Simulation summary

At the r²SCAN level, ScAu/c-BN (001) shows an interface energy per unit area of 2.05 J m⁻².
According to HSE06 with r²SCAN's spin-orbit shift, a bilayer with MgAl2Se4 on top of SnS has a computed band gap E_g of the bottom layer of 2.126 eV and a computed band gap E_g of the top layer of 2.101 eV.
According to r²SCAN+rVV10, a bilayer with Sb2Te3 on top of InSe has an interlayer binding energy per unit area of 13.33 meV Å⁻², an interlayer spacing of 3.519 Å and an interface dipole potential step of -0.086 eV.
According to r²SCAN, NbAu2 on α-Ga2O3(0001) has an interface energy per unit area of -0.07 J m⁻².
At the dielectric-dependent PBE0 level, amorphous In0.8Ga0.2O1.5 deposited on InP (remark: a learned potential made the glass; this method failed its lab check) shows a computed E_g (insulator) of 2.798 eV.
At the r²SCAN+rVV10 with HSE06 band edges level, orthorhombic MgGeN2 (010) with a marcasite-type NiSb2 (010) overlayer (remark: this method failed a lab check: a barrier's change between two metals on one substrate) shows a Schottky barrier to the conduction band of 1.86 eV and a Schottky barrier to the valence band of 2.31 eV.
At the r²SCAN+rVV10 with HSE06 band edges level, monolayer MoTe2/AuIn2 (111) (remark: this method failed a lab check: a barrier's change between two contacts, against spectra) shows a Schottky barrier to the conduction band of 0.539 eV and a Schottky barrier to the valence band of 0.837 eV.
At the r²SCAN+rVV10 with HSE06 band edges level, Bi (0001) on a wurtzite-type AlN (10−10) substrate shows a Schottky barrier to the conduction band of 3.24 eV.